r²SCAN gives Ba<sub>2</sub>O<sub>6</sub>PbTi in Amm2, no. 38 a theoretical direct band gap of 1.607 eV.
HSE06@PBE predicts that Al<sub>2</sub>O<sub>6</sub>SrZr in P4/mmm, no. 123 has a theoretical direct band gap of 4.308 eV.